First-principles data

crystal	symmetry	case	functional	calculated VBM–CBM gap [eV]
MgAl2Se4	I-42m	-	HSE06	3.08
BaGa₃	P6₃/mmc, hexagonal	-	HSE06	0.00
BaPtIn₃(100)	P4/nmm, tetragonal	7.2 Å film	r2SCAN+SOC	0.00
MgPd₂Sb(110)	Fm3̄m, cubic	9.1 Å film	HSE06	0.00